compound & symmetry & system & theory & surface energy [J/m²] \\
\hline
FeCo$_2$Ni$_2$ & R3m, rhombohedral & (11$\bar{2}$0) face, 6.1-Å-thick slab & MACE-MPA-0 (machine-learned potential) & 2.47 \\
Ba$_2$PdPH & P2$_1$/m, monoclinic & (010) face, 6.6-Å-thick slab & PET-MAD-S 1.6 (machine-learned potential) & 0.62 \\